(0001) surface of ruthenium with every fcc hollow occupied by one hydrogen atom, Al atom (bonded to 3 N, and to Ru of the surface) of intact adsorbed Al(NMe2)3, coverage 0.99 per nm² / r²SCAN ΔSCF on r²SCAN+rVV10 geometries (remark: its lab check passed, but had no case like this; its calibration, in a metal, may not carry over; a bond of the surface opens) / Al 2p3/2 binding energy (referenced to the Fermi level, calibrated to one measured line) 72.81 eV
diamond cubic Si (Fd-3m), Se on Si's site next to Zn on Si's site, net spin 1 μB at charge +1 and 0 μB at charge 0 / HISS (remark: such values missed their lab check) / full width at half maximum of the emission band at 0 K for electron capture at charge +1 0.18 eV
bare (110)-oriented molybdenum surface, surface Mo atom (bonded to 10 Mo, and to O of the adsorbate; 0.1 Å above the adsorbate-free surface's top heavy atom; one of 2 alike) beside intact adsorbed tBuOH, coverage 0.89 per nm² / RPBE ΔSCF on r²SCAN+rVV10 geometries (remark: its lab check passed, but had no case like this) / Mo 3d5/2 binding energy (referenced to the Fermi level, calibrated to one measured line) 227.77 eV / Mo 3d5/2 relative binding energy (substrate line set to zero) -0.12 eV
Ti2AlN (P63/mmc), Ta diffusion by exchange with a vacancy, on Al's site, paired with a vacancy of Al / RPBE on r²SCAN geometries (remark: not checked against measurements; activation energies built on it missed their lab check) / migration barrier within the (001) plane 0.86 eV / highest transition-state energy among the impurity hops, referenced to the ground-state impurity–vacancy complex 0.86 eV
(101) surface of α-cristobalite SiO2 with a single-silanol density of 4.9 nm⁻², N atom (in a molecule with no bond to the surface; bonded to 2 H and C; accepting an H bond from O) of intact adsorbed ethylenediamine, coverage 0.61 per nm² / PBEsol ΔSCF on r²SCAN+rVV10 geometries (remark: not checked against measurements) / core-level N 1s binding-energy shift (relative to N bonded to 2 H and C in gaseous ethylenediamine, a mean over 2 such atoms) 1.10 eV
polar orthorhombic HfO2 (Pca21), Ta dopant on a Hf site complexed with a Sc dopant on a Hf site, charge +1, spin 1/2, about C1 symmetry, nucleus: Hf with 7 O at 2.03 to 2.26 Å, 2.24 Å from the atom with the most spin / PBEsol on HSE06 geometries (remark: the electron may be partly the host's own; the isotropic part lacks core polarization) / isotropic component of the ¹⁷⁷Hf hyperfine tensor -10.9 MHz / ¹⁷⁷Hf anisotropic hyperfine parameter b (A∥ = a + 2b) -0.03 MHz
Ag (Fm-3m), free-standing 2.29 nm diameter [110] nanowire, 69 atoms per repeat / PBEsol on rescaled r²SCAN geometries (remark: not checked against measurements) / excess energy with respect to bulk at 0 K 0.204 eV atom⁻¹ / excess energy per unit nominal surface area at 0 K 1.11 J m-2
rutile SnO2 (P42/mnm), Ga on Sn's site next to a vacancy of O, charge +2, spin 1/2, about Cs symmetry, nucleus: Sn with 6 O at 2.04 to 2.10 Å, 4.85 Å from the atom with the most spin, mean of 2 alike / PBEsol on HSE06 geometries / spin density integrated over the atom's Voronoi cell -0.001 electrons
B-Ta2O5 (C2/c), Co interstitial / HSE06 (remark: a lower state may be missing; this method missed its lab check on levels) / PL band width W(300 K) for hole capture by the +1 state 0.68 eV
CdTe (F-43m), S on Te's site at the Te core of the 30° Shockley partial, Burgers vector 1/6⟨112⟩, line along ⟨110⟩, glide plane (111), lowest core structure found, one defect per 18.5 Å of line / HSE06 on r²SCAN geometries (remark: the same calculation in r2SCAN missed its lab check in Si) / binding energy to the dislocation in charge state 0 (positive = attractive) 0.16 eV
β-Si3N4(0001) (6.0 NH2/nm², 6.0 NH/nm²), N atom (in Cl2H3N2Si; bonded to 2 H and N; accepting an H bond from N, donating an H bond to N) of the adsorbed product of the step N-SiCl3* + N2H4 → N-SiCl2(NHNH2)* + HCl (earlier: SiCl4 binds at N-H and loses Cl as HCl), coverage 0.67 per nm² / HSE06 ΔSCF on r²SCAN+rVV10 geometries (remark: its lab check passed, but had no case like this; the product may have lower forms) / binding energy E_b of the nitrogen 1s level with respect to the vacuum level of the surface without adsorbates (calibrated to one measured line) 404.51 eV / N 1s relative binding energy (substrate line set to zero) 4.07 eV
w-ZnO:Ca with Ca at 8.33% of cation sites, (0001) film at 0% biaxial strain, one quasi-random Zn44Ca4O48 cell, lowest unconstrained path found for polarization reversal in 48 formula units / r2SCAN (remark: not checked against measurements) / ΔE_sw (switching barrier) 53.7 meV per formula unit
F-substituted GaN(0001) (2.9 N per nm² → 3 F each, F/Ga_top = 3/4), removal of one surface atom as GaF3(g), 1.05 nm² cell / r²SCAN+rVV10 (remark: not checked against measurements; a rebuilt layer, which a real surface needn't reach; an upper bound; the polar slab has an unscreened field) / ΔE_removal at the most favorable site found, with any ligands drawn from the surface 2.23 eV
the transition state of the gas-phase oxidative addition Ru(CO)4 + HF → RuHF(CO)4, singlet path / ωB97X-D3(BJ) / F···H separation in the bond undergoing cleavage 1.28 Å / breaking-bond F-H MBO 0.34 / distance between the Ru and F atoms of the bond being made 2.16 Å / Mayer bond index for the forming Ru-F bond 0.34 / distance between the Ru and H atoms of the bond being made 1.70 Å / Mayer bond index for the forming Ru-H bond 0.53
gaseous FeO2, name: iron dioxide / binary-encounter-Bethe (BEB) theory on G0W0 levels//ωB97X-D3(BJ) (remark: not checked against measurements; a ground state's spin is unsure) / ionization rate constant K_iz for Maxwellian electrons at T_e = 2 eV 1.1e-16 m³/s / ionization rate constant K_iz for Maxwellian electrons at T_e = 3 eV 1e-15 m³/s / ionization rate constant K_iz for Maxwellian electrons at T_e = 5 eV 7.4e-15 m³/s / ionization rate constant K_iz for Maxwellian electrons at T_e = 10 eV 4.1e-14 m³/s
TiAlN2 (I41/amd), Br trapped at a vacancy of Ti, Br next to 6 N and 3 Ti and 1 Al, one Al atom moved from its own site to a site of Ti / RPBE on rescaled r²SCAN geometries (remark: not checked against measurements; the small cell strains the interstitial, raising its energy; the lone vacancy reconstructs, with one Al atom moved from its own site to a site of Ti) / binding energy of interstitial bromine to the vacancy excluding ZPE (positive for attraction) 1.94 eV / vacancy trap binding energy for the bromine interstitial (attraction positive, r2SCAN ZPVE included) 1.94 eV